Computed values

At the r2SCAN+rVV10 level, an unsupported (001) nanosheet comprising 6 cationic layers of antipolar Pbca-ZrO2 (Miller indices referred to a 10.1 × 5.3 × 5.1 Å cell, 2 H2O adsorbed per 53 Å² surface cell on each side) (remark: not checked against measurements) shows a mean cation–OH bond distance for 1-fold coordinated OH at the surface of 2.03 Å, a mean Bader charge qB of surface OH ligands bound to 1 metal centre of -0.68 e, a mean bond distance from surface OH to its 2 neighbouring cations of 2.21 Å and an average Bader charge on surface OH groups coordinated to 2 metal atoms of -0.70 e.